First-principles data

Crystal	Symmetry	Theory	Correction by AFQMC to the cohesive energy [eV per atom]
SrMg2P2O8	P-3, trigonal	AFQMC on cohesion (against r²SCAN)	-0.04
Cs2TeSe4	C2/m	AFQMC on cohesion (against r²SCAN+rVV10)	-0.10
Rb2CdF4 (rubidium cadmium fluoride)	I4/mmm, tetragonal	AFQMC on cohesion (against r²SCAN)	-0.02
AgZnGaS3 (silver zinc gallium sulfide)	Cm, monoclinic	AFQMC on cohesion (against r²SCAN)	0.07